1. amorphous indium gallium oxide with an atomic In:Ga ratio of 1:1, Ga atom (bonded to 5 O at 1.87 to 2.01 Å), quenched sample no. 5, free of defects: r²SCAN with semicore states (remark: such values missed their lab check; a learned potential made the glass) ⁷¹Ga NMR quadrupolar coupling parameter C_Q -12.0 MHz
2. otherwise H-covered diamond(001)-2×1, reaction C2H4(g) → C2H4* (addition to dangling bonds; one C atom bonds to each site) at the two atoms of one dimer (bare C and bare C), 1.01 nm² cell: transition-state theory on RPBE//r²SCAN+rVV10 (remark: r2SCAN+rVV10 missed its lab check on barriers) log10 of the rate in s⁻¹ per unoccupied site for gas-phase reactant at 1 Torr crossing the barrier at 700 °C -9.9, log10 of the rate in s⁻¹ per unoccupied site for gas-phase reactant at 1 Torr crossing the barrier at 900 °C -7.8, log10 of the rate in s⁻¹ per unoccupied site for gas-phase reactant at 1 Torr crossing the barrier at 1100 °C -6.3
3. bare (111)-oriented Ir, band of the Ir-C stretch of CH2 bonded to C and Ir (2 modes per cell) at the reacting site after the step ZnEt* → Zn* + Et* (earlier: ZnEt2 dissociates at its bond to Et), cell area 1.0 nm²: r²SCAN+rVV10 (remark: noisy force constants; the product may have lower forms) interatomic force constant along the bond axis, from the Cartesian Hessian 6.3 eV/Å²
4. monoclinic ZrO2 (P21/c), Si on Zr's site next to interstitial O, charge +1, spin 1/2, about C1 symmetry, nucleus: Si with 6 O at 1.73 to 1.87 Å, part of the defect, 1.85 Å from the atom with the most spin: HSE06 (remark: the isotropic part lacks core polarization) Si-29 contact hyperfine constant 15.9 MHz, anisotropic ²⁹Si hyperfine constant b (A∥ = a + 2b) -0.44 MHz
5. amorphous SiO2 with 1.4 free OH per nm², etch step (*O)3Si(OH) + H2O(g) → (*O)2Si(OH)2 + *OH (H2O breaking the Si-O back bond), at the Si that starts bonded to O at 1.62, O at 1.63, O at 1.65 and O at 1.66 Å, whose 1.66 Å bond breaks, 1.45 nm² cell: HSE06-D3(BJ)//r²SCAN+rVV10 (remark: r2SCAN+rVV10 missed its lab check on barriers; one patch of a glass that a learned potential made; one site of one small amorphous model; the surface is metastable, as it has a lower form) reaction barrier measured from the adsorbed initial state 0.62 eV, transition-state energy minus the sum of the isolated reactant energies -0.07 eV, energy barrier for the reverse reaction 1.65 eV
6. SiH4* → SiH3* + H* step on Ni/Si-terminated NiSi(111) carrying 0.6 preadsorbed 1,4-diisopropyl-1,4-diazabutadiene (iPr-dad) ligands per nm², 1.54 nm² cell, iPr-dad: 1,4-diisopropyl-1,4-diazabutadiene: rev-vdW-DF2 (remark: not checked against measurements) surface reaction energy ΔE, each adsorbate in its own cell -1.24 eV
7. hydroxyl-terminated α-Al2O3(0001) at a bridging OH coverage of 15.3 nm⁻², Al atom (in C4H13AlN; bonded to 2 H and N, and to 2 O of the surface) of the adsorbed product of the step O-H* + AlH3(NEtMe2) → O-AlH2(NEtMe2)* + H2, at a coverage of 0.73/nm²: HSE06 ΔSCF on r²SCAN+rVV10 geometries (remark: its lab check passed, but had no case like this; the product may have lower forms) Al 2p3/2 binding energy shift relative to the substrate peak -0.14 eV
8. hexagonal GeO2, substitutional Mg impurity at the Ge site, total magnetic moment 4 μB for q = +2 and 3 μB for q = +1, metastable configuration at q = +1: r2SCAN (remark: it has rearranged away from the named sites; the same atoms are lower as another defect; the spin is unsure; one charge would lose its carrier to a band; such energies were too low in their lab check) vertical transition energy for radiative electron capture, initial charge state +2 3.39 eV, vertical photoionisation energy for hole release from charge state +2 0.83 eV
9. baddeleyite-type HfO2, pair made of a substitutional F impurity at the O site and a substitutional Lu impurity at the Hf site, ground-state configuration in each charge state: HSE06 (remark: the supercell may bias an open shell's anisotropy; not checked against measurements) (0/-1) charge transition level above the VBM at -1.5% hydrostatic volume change 5.706 eV, (0/-1) charge transition level above the VBM at +1.5% hydrostatic volume change 5.616 eV, CTL (0/-1) referenced to the valence band edge, -2% in-plane biaxial strain on (001) 5.760 eV, CTL (0/-1) referenced to the valence band edge, +2% in-plane biaxial strain on (001) 5.562 eV, Fermi level above EV at which the stable charge state changes between 0 and -1, at -1% strain under uniaxial stress along [100] 5.713 eV, Fermi level above EV at which the stable charge state changes between 0 and -1, at +1% strain under uniaxial stress along [100] 5.591 eV
10. zinc-blende ZnS (F-43m, cubic), diffusion of interstitial B, path: the lowest for long-range travel, charge -1: HSE06 (remark: not checked against measurements) migration barrier Em 0.69 eV
11. wurtzite AlN with Mg on 16.7% of the cation sites and Ti on 16.7% of the cation sites, (0001) film at -1% biaxial strain, one quasi-random Al32Mg8Ti8N48 cell, uniform polarization reversal through the layered hexagonal structure: r²SCAN+rVV10 (remark: this method missed its lab check; real films switch at far lower fields) ideal coercive field from the steepest point of the switching energy profile, forward 30.0 MV/cm, intrinsic Ec from the steepest slope of the path (backward) 29.3 MV/cm
12. AlN, substitutional Ni impurity at the Al site, charge -1, spin 1, about Cs symmetry, nucleus: Al with 4 N at 1.86 to 1.90 Å, 3.04 Å from the atom with the most spin: PBEsol on HSE06 geometries (remark: the isotropic part lacks core polarization) ²⁷Al Fermi contact coupling A_iso 4.04 MHz, ²⁷Al dipolar hyperfine coupling b (A∥ = a_iso + 2b) 0.72 MHz